Calculated properties

adsorbate-free Ru (0001) facet, surface Ru atom (bonded to 9 Ru, and to Ti of the adsorbate; level with the adsorbate-free surface's top heavy atom; one of 2 alike) beside the adsorbed product of the step Ti(NMe2)3* → Ti(NMe2)2* + NMe2* (earlier: Ti(NMe2)4 dissociates at its bond to NMe2), surface concentration Γ = 0.99 nm⁻²
functional: RPBE ΔSCF on r2SCAN+rVV10 geometries
remark: its lab check passed, but had no case like this; the product may have lower forms
ruthenium 3d5/2 electron binding energy below the Fermi level after calibration against a single experimental peak: 279.58 eV
Ru 3d5/2 core-level shift with respect to the substrate line: -0.41 eV

clean RuAl(110), surface Ru atom (bonded to 6 Al and 4 Ru, and to F of the adsorbate; level with the adsorbate-free surface's top heavy atom) beside reacted CF (split into C (on Al and Ru) and F (on Al and Ru)), surface concentration Γ = 1.00 nm⁻²
functional: PBEsol ΔSCF on r2SCAN+rVV10 geometries
remark: its lab check passed, but had no case like this; its calibration, in a metal, may not carry over; other products may be lower
ruthenium 3d5/2 electron binding energy below the Fermi level after calibration against a single experimental peak: 278.55 eV